DFT results

amorphous In-Ga-Zn oxide (In:Ga:Zn = 3:1:2), In atom (bonded to 5 O; 2.61 Å from the defect) at an O vacancy holding two H (charge +2; as one H on metal and a hydroxyl; the missing O was bonded to 1 In, 1 Ga and 2 Zn; nearest metals Zn at 1.7 Å, Ga at 2.0 Å, Zn at 2.1 Å, In at 3.0 Å and Ga at 3.4 Å) by LAK on r²SCAN geometries (remark: such values missed their lab check, which had only other elements; a learned potential made the glass; includes a lasting rearrangement of the glass) => C_Q (e²qQ/h) of ¹¹⁵In -240 MHz
InGaZnO₄ (amorphous, low density, 5.24 g/cm³), In atom (bonded to 5 O; 3.84 Å from the defect) at an O vacancy holding one H (charge -1; as H on metal; the missing O was bonded to 1 In, 1 Ga and 1 Zn; nearest metals Zn at 1.5 Å, Ga at 1.9 Å, In at 2.2 Å, Zn at 2.7 Å and In at 3.1 Å) by LAK on r²SCAN geometries (remark: such values missed their lab check, which had only other elements; a learned potential made the glass; metals trap two of the electrons, and in HSE06 such forms are almost never as stable as charge +1) => C_Q (e²qQ/h) of ¹¹⁵In 246 MHz
amorphous oxide with a metal composition of In:Ga:Zn = 5:1:6, In atom (bonded to 5 O; to 6 O without the defect; 3.27 Å from the defect) at an O vacancy holding two H (charge +2; as one H on metal and a hydroxyl; the missing O was bonded to 2 In and 1 Ga; nearest metals Ga at 1.7 Å, In at 2.1 Å, Zn at 3.2 Å, In at 3.3 Å and Zn at 3.4 Å) by r2SCAN (remark: such values missed their lab check, which had only other elements; a learned potential made the glass) => C_Q (e²qQ/h) of ¹¹⁵In -341 MHz, η_Q 0.49
amorphous oxide with a metal composition of In:Ga:Zn = 5:1:3, In atom (bonded to 6 O at 2.11 to 2.37 Å), defect-free, quenched sample 1 by r2SCAN (remark: such values missed their lab check, which had only other elements; a learned potential made the glass) => C_Q (e²qQ/h) of ¹¹⁵In 219 MHz, η_Q 0.15
indium zinc oxide (amorphous, 5 In per 1 Zn), In atom (bonded to 6 O; 3.77 Å from the defect) at an O vacancy (charge +2; the missing O was bonded to 4 In; nearest metals In at 2.3 Å, In at 2.5 Å, In at 2.6 Å, In at 2.7 Å and Zn at 3.2 Å) by LAK on r²SCAN geometries (remark: such values missed their lab check, which had only other elements; a learned potential made the glass; the sign means little, as η is near 1) => C_Q (e²qQ/h) of ¹¹⁵In 168 MHz
amorphous In-Ga-Zn oxide (In:Ga:Zn = 1:1:2), In atom (bonded to 4 O at 1.99 to 2.11 Å), defect-free, quenched sample 1 by r²SCAN with semicore states (remark: such values missed their lab check, which had only other elements; a learned potential made the glass) => C_Q (e²qQ/h) of ¹¹⁵In -375 MHz
amorphous oxide with a metal composition of In:Ga:Zn = 4:2:3, In atom (bonded to 6 O; 3.47 Å from the defect) at interstitial H (charge -1; as a hydroxyl; nearest metals In at 2.6 Å, In at 2.8 Å, Zn at 2.8 Å, In at 2.9 Å and Zn at 3.0 Å) by r2SCAN (remark: such values missed their lab check, which had only other elements; a learned potential made the glass; it may ionize in a larger cell; metals trap two of the electrons, and in HSE06 such forms are almost never as stable as charge +1) => C_Q (e²qQ/h) of ¹¹⁵In -197 MHz, η_Q 0.53
amorphous In-Ga oxide (In:Ga = 3:1), In atom (bonded to 6 O; 2.36 Å from the defect) at an O vacancy (charge +2; the missing O was bonded to 4 In and 1 Ga; nearest metals Ga at 2.2 Å, In at 2.2 Å, In at 2.4 Å, In at 2.5 Å and In at 2.6 Å) by HSE06 on r²SCAN geometries (remark: such values missed their lab check, which had only other elements; a learned potential made the glass; includes a lasting rearrangement of the glass) => C_Q (e²qQ/h) of ¹¹⁵In 119 MHz
amorphous oxide with a metal composition of In:Ga:Zn = 4:1:1, In atom (bonded to 5 O at 2.05 to 2.19 Å) (the higher in coupling of 2 such), defect-free, quenched sample 4 by HSE06 on r²SCAN geometries (remark: such values missed their lab check, which had only other elements; a learned potential made the glass) => C_Q (e²qQ/h) of ¹¹⁵In 114 MHz
amorphous oxide with a metal composition of In:Ga:Zn = 10:1:1, In atom (neighbours O at 2.06, 2.09, 2.12, 2.15 and 2.17 Å; nearest metal In at 3.23 Å; 3.88 Å from the defect) at interstitial H (charge +1; as a hydroxyl; nearest metals Ga at 2.4 Å, In at 2.6 Å, In at 2.9 Å, In at 3.1 Å and In at 3.3 Å) by HSE06 on r²SCAN geometries (remark: such values missed their lab check, which had only other elements; a learned potential made the glass; includes a lasting rearrangement of the glass) => C_Q (e²qQ/h) of ¹¹⁵In 205 MHz, η_Q 0.45
amorphous oxide with a metal composition of In:Ga:Zn = 2:2:1, In atom (bonded to 6 O at 2.09 to 2.39 Å), defect-free, quenched sample 6 by r2SCAN (remark: such values missed their lab check, which had only other elements; a learned potential made the glass) => C_Q (e²qQ/h) of ¹¹⁵In 225 MHz, η_Q 0.68
amorphous In-Ga-Zn oxide (In:Ga:Zn = 2:1:1), In atom (bonded to 5 O at 2.07 to 2.16 Å), defect-free, quenched sample 6 by HSE06 on r²SCAN geometries (remark: such values missed their lab check, which had only other elements; a learned potential made the glass) => C_Q (e²qQ/h) of ¹¹⁵In 207 MHz
amorphous oxide with a metal composition of In:Ga:Zn = 3:1:1, In atom (neighbours O at 2.02, 2.11, 2.19 and 2.19 Å; H at 1.91 Å; nearest metal In at 3.04 Å; 1.91 Å from the defect) at interstitial H (charge -1; as H on metal; nearest metals In at 1.9 Å, In at 1.9 Å, Ga at 2.7 Å, Zn at 3.0 Å and Zn at 3.0 Å) by LAK on r²SCAN geometries (remark: such values missed their lab check, which had only other elements; a learned potential made the glass; usually not the lowest form at this charge; includes a lasting rearrangement of the glass) => C_Q (e²qQ/h) of ¹¹⁵In -236 MHz, η_Q 0.74
amorphous oxide with a metal composition of In:Ga:Zn = 3:2:1, In atom (neighbours O at 2.07, 2.10, 2.11, 2.13 and 2.34 Å; nearest metal Zn at 2.94 Å; 2.56 Å from the defect) at interstitial H (charge +1; as a hydroxyl; nearest metals In at 2.6 Å, Ga at 2.6 Å, In at 2.8 Å, In at 3.1 Å and In at 3.1 Å) by HSE06 on r²SCAN geometries (remark: such values missed their lab check, which had only other elements; a learned potential made the glass; includes a lasting rearrangement of the glass) => C_Q (e²qQ/h) of ¹¹⁵In 112 MHz, η_Q 0.63
amorphous In-Ga-Zn oxide (In:Ga:Zn = 2:1:2), In atom (neighbours O at 2.05, 2.11, 2.16 and 2.19 Å; H at 1.87 Å; nearest metal Zn at 3.07 Å; 1.87 Å from the defect) at an O vacancy holding two H (charge 0; as two H on metals; the missing O was bonded to 3 In and 1 Ga; nearest metals Ga at 1.9 Å, In at 2.3 Å, In at 2.6 Å, In at 2.6 Å and Ga at 3.3 Å) by HSE06 on r²SCAN geometries (remark: such values missed their lab check, which had only other elements; a learned potential made the glass) => C_Q (e²qQ/h) of ¹¹⁵In 235 MHz, η_Q 0.62
indium zinc oxide (amorphous, 1 In per 1 Zn), In atom (bonded to 6 O at 2.12 to 2.45 Å), defect-free, quenched sample 1 by r2SCAN (remark: such values missed their lab check, which had only other elements; a learned potential made the glass) => C_Q (e²qQ/h) of ¹¹⁵In 123 MHz, η_Q 0.85